| Formula | Symmetry | Method | Result | experiment |
|---|---|---|---|---|
| cubic Mo | Im3̄m, no. 229 | DFT (PBE) | elastic tensor component C44 100.7 GPa | C44 = 110 GPa (bcc, single crystal, 298 K) |
| Ni2SSe | P3m1 | SevenNet-0 (machine-learned potential) | elastic tensor component C44 8.41 GPa; Poisson's ratio (Voigt–Reuss–Hill average) 0.438; polycrystalline longitudinal sound velocity 4.062 km s⁻¹; transverse elastic wave velocity in the polycrystal 1.349 km s⁻¹; Debye temperature ΘD from the average sound velocity 178.1 K | - |
| trigonal SnSi₁₁ | P3m1, no. 156 | SevenNet-l3i5 (machine-learned potential) | elastic tensor component C44 31.36 GPa | - |
| tetragonal LuKTe₂ | I4/mcm, no. 140 | SevenNet-0 (machine-learned potential) | elastic tensor component C44 3.77 GPa; Poisson's ratio (Voigt–Reuss–Hill average) 0.310; polycrystalline longitudinal sound velocity 2.097 km s⁻¹; transverse elastic wave velocity in the polycrystal 1.101 km s⁻¹; Debye temperature ΘD from the average sound velocity 109.5 K | - |